Simulation summary

Within LAK, TeO3 (space group R-3c) (-1.2% biaxial strain parallel to (0001)) is found to have a calculated minimum vertical band gap of 2.138 eV.

Pb2Sn2Te3Se (space group Cm) was studied in EV93 (remark: doubtful), where its mh* (harmonic average over directions) equals 0.095 m_e.

Rb2YBiS4 (rubidium yttrium bismuth sulfide) (space group P2/m) (pressure: 4 GPa) was studied in DSH, where its calculated minimum vertical band gap equals 3.543 eV.

Within GAM, TiTaGaC (space group P-3m1) is found to have a V/N of 13.8 Å3/atom.

the Ti-Ru-Ag-Al compound TiRu2AgAl2 (space group Cmmm) was studied in PBEsol, where its DOS within ~0.2 eV of EF equals 0.548 states/eV per atom.

Within LDA, CdTlAsSe (space group R3m) is found to have a V/N of 28.2 Å3/atom.

Within PBEsol, TaO (space group R-3m) is found to have a lowest Γ-point phonon frequency excluding acoustic modes (imaginary reported as negative) of 169.6 cm^-1.

Within r2SCAN, Nb2AuC (niobium gold carbide) (space group R-3m) (+0.5% biaxial strain parallel to (10-10)) (remark: without LO-TO splitting) is found to have a highest Γ-point phonon frequency of 640 cm^-1.